DFT results

ZrGe3O8 (space group P2) | DFT-LDA (remark: doubtful: it includes the strain energy of another functional's geometry) | ΔE_mix vs. Pbcn GeO2 and Pbcn ZrO2 31.12 meV per atom
Zr3GeO8 (space group P-43m, #215) | r²SCAN (remark: doubtful: the cell and its end members may not have kept one structure) | ΔE_mix vs. Pbcn GeO2 and Pbcn ZrO2 -52.68 meV per atom
ZrGeO4 (zirconium germanate) (space group P4/nbm, #125) | rigid-ion Morse (force field) (remark: doubtful: the cell and its end members may not have kept one structure) | ΔE_mix vs. Pbcn GeO2 and Pbcn ZrO2 79.17 meV per atom